Computed values

Crystal  Space group  System  Functional  Remark  Result
BaSi2-type barium digermanide  -  -  the study of doping limits (r2SCAN, against HSE06's band edges)  -  p-type dopability limit above the valence band edge -0.30 eV; upper limit of the Fermi level under n-type doping, measured down from the CBM -0.56 eV
Zn3TiGe2O9  P-3  (0001) surface  r2SCAN+rVV10  from the mean of two faces 0.4 eV apart  ionization potential (semilocal DFT) 6.74 eV; semilocal EA 3.63 eV
tetragonal Pb3O2(OH)2  P-421c, tetragonal  -  r2SCAN  -  electron DOS mass 3.26 m0; hole density-of-states effective mass 5.36 m0; average effective mass of holes with the r²SCAN functional 2.18 m0; minimum energy separation to the next conduction band for states near the CBM 0.00 eV; effective electron mass m_n* in the direction of lowest mass 1.38 m0; electron effective mass in the heaviest direction 1.42 m0
Cd2In8SnSe3S13  R3m  -  HSE06  -  computed minimum direct band gap 1.08 eV